FeSc2PuO8 (Cmmm) | r2SCAN+U | maximum spin moment within an atomic sphere 3.93 μB